Calculated properties

## an isolated pair of neutral K and Hg atoms, lowest electronic state found, relative to the separate atoms
scalar-relativistic Hartree-Fock results
remark: not checked against measurements
energy relative to the separated atoms at R = 2.2 Å: 3.809 eV
energy relative to the separated atoms at R = 2.4 Å: 2.272 eV
energy relative to the separated atoms at R = 2.6 Å: 1.364 eV
energy relative to the separated atoms at R = 2.8 Å: 0.824 eV
energy relative to the separated atoms at R = 3 Å: 0.501 eV
energy relative to the separated atoms at R = 3.25 Å: 0.275 eV

## free pair of neutral sulfur and yttrium atoms, lowest-energy state found, with respect to the isolated atoms
scalar-relativistic ωB97M-V results
remark: not checked against measurements
energy relative to the separated atoms at R = 1.8 Å: -0.872 eV
energy relative to the separated atoms at R = 2 Å: -4.132 eV

## free pair of neutral titanium and lanthanum atoms, lowest-energy state found, with respect to the isolated atoms
scalar-relativistic PBE0 results
remark: not checked against measurements
energy relative to the separated atoms at R = 0.7 Å: 619.7 eV
energy relative to the separated atoms at R = 0.8 Å: 388.3 eV
energy relative to the separated atoms at R = 0.9 Å: 251.3 eV
energy relative to the separated atoms at R = 1 Å: 160.2 eV
energy relative to the separated atoms at R = 1.1 Å: 102.7 eV
energy relative to the separated atoms at R = 1.2 Å: 67.14 eV

## free pair of neutral carbon and chromium atoms, lowest-energy state found, with respect to the isolated atoms
scalar-relativistic MP2 results
remark: not checked against measurements
energy relative to the separated atoms at R = 1.4 Å: -2.632 eV

## free pair of neutral potassium and vanadium atoms, lowest-energy state found, with respect to the isolated atoms
scalar-relativistic CCSD(T) results
remark: not checked against measurements
energy relative to the separated atoms at R = 1.2 Å: 36.47 eV
energy relative to the separated atoms at R = 1.3 Å: 24.84 eV
energy relative to the separated atoms at R = 1.4 Å: 16.93 eV
energy relative to the separated atoms at R = 1.5 Å: 11.47 eV
energy relative to the separated atoms at R = 1.6 Å: 7.756 eV
energy relative to the separated atoms at R = 1.8 Å: 3.659 eV

## free pair of neutral lithium and tellurium atoms, lowest-energy state found, with respect to the isolated atoms
scalar-relativistic CCSD(T) results
remark: not checked against measurements
energy relative to the separated atoms at R = 0.35 Å: 911.7 eV
energy relative to the separated atoms at R = 0.4 Å: 654.5 eV
energy relative to the separated atoms at R = 0.45 Å: 487.2 eV
energy relative to the separated atoms at R = 0.5 Å: 372.3 eV
energy relative to the separated atoms at R = 0.6 Å: 224.7 eV
energy relative to the separated atoms at R = 0.7 Å: 137.1 eV

## free pair of neutral palladium and lutetium atoms, lowest-energy state found, with respect to the isolated atoms
scalar-relativistic MP2 results
remark: not checked against measurements
energy relative to the separated atoms at R = 0.45 Å: 5142.0 eV
energy relative to the separated atoms at R = 0.9 Å: 364.4 eV
energy relative to the separated atoms at R = 1 Å: 216.8 eV
energy relative to the separated atoms at R = 1.1 Å: 131.0 eV
energy relative to the separated atoms at R = 1.2 Å: 79.68 eV
energy relative to the separated atoms at R = 1.3 Å: 48.11 eV

## free pair of neutral xenon and gold atoms, lowest-energy state found, with respect to the isolated atoms
scalar-relativistic PBE0 results
remark: not checked against measurements
energy relative to the separated atoms at R = 1.5 Å: 41.00 eV
energy relative to the separated atoms at R = 1.6 Å: 26.99 eV
energy relative to the separated atoms at R = 1.8 Å: 11.53 eV
energy relative to the separated atoms at R = 2 Å: 4.743 eV
energy relative to the separated atoms at R = 2.2 Å: 1.845 eV
energy relative to the separated atoms at R = 2.4 Å: 0.661 eV

## an isolated pair of neutral Sn and Hf atoms, lowest electronic state found, relative to the separate atoms
scalar-relativistic Hartree-Fock results
remark: not checked against measurements; lacks spin-orbit coupling, which matters here
energy relative to the separated atoms at R = 1.8 Å: 12.20 eV
energy relative to the separated atoms at R = 2 Å: 5.507 eV
energy relative to the separated atoms at R = 2.2 Å: 2.011 eV
energy relative to the separated atoms at R = 2.4 Å: -0.028 eV

## free pair of neutral rhodium and osmium atoms, lowest-energy state found, with respect to the isolated atoms
scalar-relativistic PBE0 results
remark: not checked against measurements
energy relative to the separated atoms at R = 0.4 Å: 7710.4 eV
energy relative to the separated atoms at R = 0.45 Å: 5337.9 eV
energy relative to the separated atoms at R = 0.5 Å: 3777.2 eV
energy relative to the separated atoms at R = 0.6 Å: 2040.4 eV
energy relative to the separated atoms at R = 0.7 Å: 1168.0 eV
energy relative to the separated atoms at R = 0.8 Å: 678.4 eV

## free pair of neutral aluminum and tellurium atoms, lowest-energy state found, with respect to the isolated atoms
scalar-relativistic LDA results
remark: not checked against measurements
energy relative to the separated atoms at R = 1.8 Å: 0.703 eV
energy relative to the separated atoms at R = 2 Å: -2.561 eV
energy relative to the separated atoms at R = 2.2 Å: -3.783 eV

## free pair of neutral chlorine and vanadium atoms, lowest-energy state found, with respect to the isolated atoms
scalar-relativistic MP2 results
remark: not checked against measurements
energy relative to the separated atoms at R = 0.2 Å: 7565.8 eV
energy relative to the separated atoms at R = 0.25 Å: 4854.4 eV
energy relative to the separated atoms at R = 0.3 Å: 3192.7 eV
energy relative to the separated atoms at R = 0.35 Å: 2175.5 eV
energy relative to the separated atoms at R = 0.4 Å: 1539.9 eV
energy relative to the separated atoms at R = 0.45 Å: 1117.2 eV